DFT results

Formula	Space group	System	Theory	Result
orthorhombic CoY3(001) surface	Pnma, no. 62	thickness t = 15.4 Å	r²SCAN	surface energy σ 1.2 J/m^2
hexagonal Ag6AuPd	P-6m2, no. 187	neutral silver interstitial, 24-site supercell	rMS-RPBEl	N(E) within ~0.4 eV of E_F 0.277 states/eV per atom
WCr	Pm-3m	(110) surface, 6.4 Å film	HSE12	work function φ 4.8 eV
orthorhombic CrRu3(100) surface	Imm2, no. 44	thickness t = 8.0 Å	HISS	work function φ 4.3 eV